Computed values

| Compound | Space group | Functional | Result |
|---|---|---|---|
| Ca5Ag4Au | P4/mmm | r2SCAN | plasma frequency 6.05 eV; rms Fermi velocity 6.74 ×10⁵ m/s; resistivity times mean free path 10.3 ×10⁻¹⁶ Ω m²; lowest plasma frequency 5.98 eV; highest plasma frequency 6.19 eV; resistivity times mean free path along best axis 10.3 ×10⁻¹⁶ Ω m² |
| C26H36Cd2N2S6 | P-1 | r2SCAN with spin–orbit coupling | valence spin splitting 0.00 meV; valence spin splitting coefficient α 0.00 eV Å; conduction spin splitting 0.00 meV; conduction spin splitting coefficient α 0.00 eV Å |
| Ca2CuGe3 | P6/mmm | r2SCAN | permittivity at 633 nm (ε1) 15; permittivity at 633 nm (ε2) 15 |
| Hf2SbAs | R3m | r2SCAN | shear modulus 65.4 GPa; Young's modulus 166 GPa; Poisson ratio 0.27; density 10.6 g/cm³; hydrostatic bulk modulus 119 GPa; universal anisotropy index 0.96 |